{"formula": "ilmenite MgSnO3", "xc": "HSE06 hybrid DFT", "calculated least direct gap [eV]": 4.77, "calculated band gap with spin-orbit coupling [eV]": 4.56, "measured": "MgSnO3 (phase not stated): optical gap 3.38 eV (film, direct allowed, spray-deposited from 1:1 Mg:Sn solution, annealed at 500 C, Tauc plot)"}
{"formula": "ZnIn2SnO6", "sg": "Ibca", "xc": "HSE06 hybrid DFT", "calculated least direct gap [eV]": 2.60, "calculated band gap with spin-orbit coupling [eV]": 2.60}
{"formula": "C2H4O2SeS", "sg": "Pc", "xc": "HSE06 hybrid DFT", "calculated least direct gap [eV]": 4.43, "calculated band gap with spin-orbit coupling [eV]": 4.19}
{"formula": "Sr4As3", "sg": "Pbam", "xc": "HSE06 hybrid DFT", "calculated least direct gap [eV]": 1.37}
{"formula": "Ge3As2Te6", "sg": "R-3m", "xc": "HSE06 hybrid DFT", "calculated least direct gap [eV]": 0.32, "calculated band gap with spin-orbit coupling [eV]": 0.07}
{"formula": "Bi2GeO5", "sg": "Cmc21", "xc": "HSE06 hybrid DFT", "calculated least direct gap [eV]": 3.91, "measured": "Bi2GeO5 (orthorhombic, Cmc21): optical gap 3.35 eV (powder, nanostructure, from absorption edge near 370 nm, nanosheet microflowers, UV-vis diffuse reflectance)"}
{"formula": "Zn2Sn3O8", "sg": "C2/m", "xc": "HSE06 hybrid DFT", "calculated least direct gap [eV]": 3.25, "calculated band gap with spin-orbit coupling [eV]": 3.13}
{"formula": "Ga2Ti2O7", "sg": "P21/c", "xc": "HSE06 hybrid DFT", "calculated least direct gap [eV]": 5.07}
{"formula": "ordered Cd0.5Zn0.5S", "sg": "P-4m2", "xc": "HSE06 hybrid DFT", "calculated least direct gap [eV]": 2.58, "calculated band gap with spin-orbit coupling [eV]": 2.56}
{"formula": "GeAsSe", "sg": "P2221", "xc": "HSE06 hybrid DFT", "calculated least direct gap [eV]": 2.24}
{"formula": "Mn2AlCr3S8", "sg": "R-3m", "xc": "HSE06 hybrid DFT", "calculated least direct gap [eV]": 2.48}
{"formula": "ordered MgTe0.8Se0.2", "sg": "I-4", "xc": "HSE06 hybrid DFT", "calculated least direct gap [eV]": 3.28, "calculated band gap with spin-orbit coupling [eV]": 3.02}
{"formula": "Ag2MgSiS4", "sg": "Pc", "xc": "HSE06 hybrid DFT", "calculated least direct gap [eV]": 3.30}
{"formula": "HoMnO4", "sg": "I41/amd", "xc": "HSE06 hybrid DFT", "remark": "4f levels left out", "calculated least direct gap [eV]": 3.26}
{"formula": "Ca3MgO4", "sg": "Pm-3m", "xc": "HSE06 hybrid DFT", "calculated least direct gap [eV]": 5.02}
{"formula": "ordered InTe0.5Se0.5", "sg": "P-3m1", "xc": "HSE06 hybrid DFT", "calculated least direct gap [eV]": 0.92}